According to r2SCAN with HSE06 band edges, a W interstitial in cubic La₂O₃ (Ia-3, #206) (remark: a lower state may be missing; an unsure finite-size correction; a charge may not be stable; such peaks were too low in GaN) has a photoluminescence peak energy for radiative recombination of a conduction-band electron with the defect in charge state +4 of 1.45 eV.

At the PBEsol level, the band of the Hf-O stretch of O bonded to Hf and Zn (mixed with the Zn-O stretch of O bonded to Hf and Zn; Si-O stretch of OH bonded to Si; one mode per cell) at the reacting site after the step Zn-O-H* + HfCl4 → Zn-O-HfCl3* + HCl (earlier: ZnMe2 binds at O-H and loses Me as CH4, then H2O replaces the grafted group's Me with OH, releasing CH4) on hydroxylated (101) face of α-cristobalite SiO₂ with 4.9 OH nm⁻² present as single silanols (slab model with a cell area of 1.6 nm²) (remark: not checked against measurements; the product may have lower forms) shows an infrared intensity I⊥ (per cell, field perpendicular to the surface plane) of 53 km/mol.

According to r2SCAN+rVV10, the reaction Zr(OCH3)2* + F* + Si(CH3)3(OCH3)(g) → Zr(OCH3)3* + SiF(CH3)3(g) at a top Zr atom (originally bonded to 6 F; already out on the surface, 6.4 Å from its lattice site) on fluorine-terminated m-ZrO₂(-111) with a F surface density of 18.0 nm⁻² (rebuilt surface, 1.33 nm² simulation cell) (remark: not checked against measurements; includes a rearrangement of the surface; the surface has many rebuilt forms, and lower ones may exist; the surface is metastable, as it has a lower form) has a reaction energy of ligand uptake of -0.28 eV.

At the HSE06 on r2SCAN geometries level, Ni_i in amorphous Si₄O₅N₂ (charge q = -1, EF − E_VBM = Eg/2, mean of the per-cell minimum-energy sites) (remark: not checked against measurements; a learned potential made the glass) shows an E_sol vs. isolated Ni atom of -2.11 eV.

According to transition-state theory on RPBE//r2SCAN+rVV10, the etch step (*Si)3Si• + PF5(g) → (*Si)3SiF + PF4(g) (the dangling bond taking F from PF5) on Si(111) whose top-layer Si atoms each carry one F (in-plane supercell area: 1.15 nm2) (remark: r2SCAN+rVV10 missed its lab check on barriers; a structure isn't fully relaxed; semilocal DFT tends to lower or remove radicals' barriers) has a log10 of the rate per empty site in s⁻¹ for gas-phase reactant at 1 Torr crossing the barrier at 25 °C of -21.4, a log10 of the rate per empty site in s⁻¹ for gas-phase reactant at 1 Torr crossing the barrier at 250 °C of -11.6 and a log10 of the rate per empty site in s⁻¹ for gas-phase reactant at 1 Torr crossing the barrier at 600 °C of -6.1.

According to r2SCAN on HSE06 geometries, a Ga substitutional on Si paired with a H interstitial in zinc blende Si₀.₅Ge₀.₅ (an ordered alloy, charge -1, spin 1/2, about Cs symmetry, nucleus: Si with 4 Ge at 2.39 to 2.40 Å, 8.23 Å from the atom with the most spin, mean of 2 alike) (remark: this charge is never the stable one; probably depends on the cell's size; the isotropic part lacks core polarization) has a ²⁹Si Fermi contact term of -26.6 MHz and a ²⁹Si dipolar hyperfine coupling T (A∥ = a_iso + 2T) of -1.25 MHz.

At the PBEsol level, wurtzite Zn0.67Mg0.33O with Ge on 4.17% of the cation sites and compensating vacancies on 4.17% of the cation sites (stress-free, one quasi-random Zn28Mg16Ge2O48 cell) (remark: not checked against measurements) shows an a-axis length of 3.254 Å and a c of 5.150 Å.

According to r2SCAN on HSE06 geometries, a Ti substitutional on Al paired with a Zn substitutional on Al in wurtzite AlN (charge -1, spin 1/2, about Cs symmetry, nucleus: Al with 4 N at 1.85 to 1.90 Å, 3.19 Å from the atom with the most spin, mean of 2 alike) (remark: the sign means little, as η is near 1) has a ²⁷Al CQ of 2.22 MHz.

At the DD-PBE0 on HSE06 geometries level, Ir on Al's site in α-Al2O3 (R-3c) (charge -1, spin 1/2, about C1 symmetry, nucleus: Ir with 6 O at 2.04 to 2.27 Å, part of the defect and with the most spin) (remark: transition-metal guests' couplings missed their lab check; much of the isotropic part may be the PAW potential's error; the PAW potential made test molecules' isotropic parts too large; the orbital term is left out, and may be large; the isotropic part lacks core polarization) shows an isotropic ¹⁹³Ir hyperfine coupling a of -30.7 MHz.

According to HSE06 ΔSCF on r2SCAN+rVV10 geometries, a C atom (bonded to 3 H and Al; one of 3 alike) of intact adsorbed AlMe3 on NH₂-, OH- and NH-terminated amorphous Si₂N₂O (1.7, 3.4 and 3.4 per nm², respectively) (0.85 nm⁻² coverage) (remark: not checked against measurements; one small patch, and a learned potential made the glass; the surface is metastable, as it has a lower form) has a C 1s core-level shift with respect to C bound to 3 H and Al in gaseous TMA of -1.59 eV.

At the r2SCAN+rVV10//rev-vdW-DF2 level, SiH3 adsorbed on Si-terminated IrSi(011) (axes b < a < c) precovered with 2.5 CH2CHCH2 per nm² (periodic surface cell of 1.57 square nanometres) (remark: the same calculation in rev-vdW-DF2 missed its lab check on clean surfaces) shows a formation energy relative to SiH₄(g) and H₂(g) of -1.82 eV.

According to ωB97M-V/SMD//B3LYP-D4 with 12 explicit outer waters plus a DLPNO-CCSD(T) correction found without them, the complexation reaction [Ir(H₂O)₆]³⁺ + C₂O₄²⁻ = [Ir(C₂O₄)(H₂O)₄]⁺ + 2 H₂O in water (ligand, in any protonation state: oxalate) (remark: the same calculation in ωB97M-V/SMD missed its lab check; the method's mean absolute error on like measurements is 2.3 log units) has a log10 of the association constant at 25 °C of 16.9.

According to PBEsol, W at the coincidence interface of Rh(111) with TiN(001) (one solute atom per 1.00 nm², matched at 16:11 surface cells, rotated by 4.3°, TiN strained by 2.4% and -0.8%) (remark: the same calculation in r2SCAN missed its lab check; an idealized interface, with no sites tried inside the TiN) has an effect of solute on work of separation, per solute atom, Rice-Wang (positive = cohesion-enhancing, negative = embrittling), Rh-side fracture surface carrying the solute of -0.13 eV.

At the LAK on r2SCAN geometries level, an O atom (bonded to 4 In; 3.21 Å from the defect) at interstitial H (charge +1; as a hydroxyl; nearest metals Zn at 2.5 Å, In at 2.5 Å, In at 2.8 Å, In at 2.9 Å and Ga at 2.9 Å) in non-crystalline In–Ga–Zn oxide with [In]:[Ga]:[Zn] = 3:1:2 (remark: such values missed their lab check; a learned potential made the glass) shows a NQCC C_Q for ¹⁷O of -1.49 MHz.

According to r2SCAN, a N substitutional on As paired with a Sn substitutional on Ga in zinc blende GaAs (0 charge state, C_3v configuration) has a ⟨d(N–Ga)⟩ (defect N, 3 neighbors, 64-site cell, 1 k-point) of 2.040 Å and a total magnetic moment (spin contribution) of 1 Bohr magnetons.

At the r2SCAN+rVV10 level, Hf₀.₅Zr₀.₅O₂ (polar orthorhombic Pca2₁) doped with Ba on 3.12% of the cation sublattice and charge-balanced by vacancies on 1.56% of O sites (film orientation (001), -3% biaxial strain, Zr₁₆Hf₁₅BaO₆₃ simulation cell, one quasi-random structure) shows an average QTAIM atomic charge of Hf of 2.71 e.